DFT results

Calculations on a near-interface H_i at the GaAs(001)/pseudomorphic Al0.25Ga0.75As interface (5.6 Å into the Al0.25Ga0.75As from interface 1, bonded to 1 As + 1 Ga at charge +1, bonded to 1 Al at charge -1) with r²SCAN (remark: one site in one model; shallow levels aren't counted) yield a lowest-energy charge state with the Fermi level at the GaAs valence band edge of 1 e and a stable charge q at the GaAs conduction-band edge Fermi level position of -1 e.